DFT results

CaNiN (calcium nickel nitride) (space group P4_2/mmc), copper incorporated on the nickel sublattice, 1/8 substitution by DFT (PBEsol) -> substitution energy 0.64 eV
intermetallic NbAu2 (space group P6/mmm), germanium incorporated on the gold sublattice, 1/18 substitution by DFT (LDA) (remark: doubtful: it includes the strain energy of another functional's geometry) -> substitution energy 0.89 eV
Ta4CN3 (space group P-6m2), oxygen incorporated on the nitrogen sublattice (site 1 of 2), 1/12 substitution by DFT (PBEsol) -> substitution energy -1.35 eV
Sn4SbP2 (space group R-3m), aluminum incorporated on the tin sublattice (6-fold site), 1/16 substitution by DFT (PBEsol) -> substitution energy -0.04 eV
4H-ZnS (space group P63mc), Sc substituting for Zn (site 2 of 2), 1 in 16 by AM05 (remark: doubtful: it includes the strain energy of another functional's geometry) -> substitution energy -0.39 eV
Sr2Au3AgAl4 (space group C222), Zn substituting for Al (site 3 of 3), 1 in 12 by DFT (PBEsol) -> substitution energy 0.36 eV
hafnium aluminum nitride Hf3AlN (space group Cmcm), magnesium incorporated on the hafnium sublattice (15-fold site), 1/18 substitution by DFT (PBEsol) -> substitution energy 1.71 eV
C15 YCo2, zirconium incorporated on the yttrium sublattice, 1/8 substitution by SOGGA11 -> substitution energy -0.21 eV
beryllium cadmium tin arsenide BeCdSn2As4 (space group I-42m), magnesium incorporated on the beryllium sublattice, 1/5 substitution by DFT (PBEsol) -> substitution energy -0.17 eV
Sc2C (discandium carbide) (space group P-3m1), magnesium incorporated on the scandium sublattice, 1/18 substitution by hybrid DFT (HSE06) -> substitution energy 1.04 eV
Cu2HgGeS2Se2 (space group C2), iodine incorporated on the selenium sublattice, 1/8 substitution by MACE-MPA-0 (machine-learned potential) -> substitution energy 0.48 eV
lithium lanthanum iron oxide LiLa2FeO6 (space group R-3), gallium incorporated on the iron sublattice, 1/4 substitution by N12 (remark: not the ground state; doubtful) -> substitution energy 1.25 eV